DFT results

Formula & Space group & Functional & Result \\
\hline
Hf3Ti2Pt3 & #193 & r²SCAN & hafnium electric field gradient (Vzz) -10.6 ×10²¹ V/m²; quadrupole asymmetry parameter for hafnium 0.01; magnitude of the Hf quadrupole coupling constant 865 MHz; highest pure quadrupole resonance frequency of hafnium 185 MHz \\
Ga2SnSe4 & Cccm & HSE06+SOC & S (undoped, τ ∝ 1/DOS, 900 K) 545 uV/K \\